Simulation summary

Task: estimate the GGA-PBEsol result for Ir₂PtRh in P4/mmm, tetragonal (remark: doubtful: the cell is unstable against strain in DFT).
Answer: c11 299.6 GPa, c12 395.8 GPa, c13 208.8 GPa, c33 660.4 GPa and c44 196.7 GPa

Q: What does PET-MAD-S 1.6 (machine-learned potential) give for VAg₃Se₄ in I-43m, cubic (remark: doubtful: the cell is unstable against strain in DFT)?
A: The c11 is 43.25 GPa, the c12 is 50.72 GPa and the c44 is 5.95 GPa.

Task: estimate the PET-OMat-S (machine-learned potential) result for Nb₂TaTi in P4mm, tetragonal.
Answer: c11 188.7 GPa, c12 121.3 GPa, c13 127.9 GPa, c33 171.7 GPa and c44 -9.94 GPa

Task: estimate the GGA-PBEsol result for MgZnSe2 in R-3m (+2% biaxial strain in the (0001) plane).
Answer: c11 89.99 GPa, c12 64.12 GPa, c13 38.57 GPa, c33 121.1 GPa and c44 16.32 GPa

Q: What does PET-MAD-S 1.6 (machine-learned potential) give for TiAgIrRu in P3m1, trigonal?
A: The c11 is 261.3 GPa, the c12 is 133.1 GPa, the c13 is 138.9 GPa, the c33 is 276.4 GPa and the c44 is -26.53 GPa.

Task: estimate the GGA-PBEsol result for Pb3NBi in Pm-3m (remark: doubtful: the cell is unstable against strain in DFT).
Answer: c11 26.43 GPa, c12 79.47 GPa and c44 19.58 GPa

Q: What does PET-OMAD-S (machine-learned potential) give for CsCl-type MgPd in Pm-3m, cubic?
A: The c11 is 91.06 GPa, the c12 is 100.3 GPa and the c44 is 62.77 GPa.

Q: What does PET-OMat-S (machine-learned potential) give for RuIrSi2 in P4/mmm (remark: doubtful: the cell is unstable against strain in DFT)?
A: The c11 is 246.0 GPa, the c12 is 306.3 GPa, the c13 is 174.6 GPa, the c33 is 371.4 GPa and the c44 is 68.89 GPa.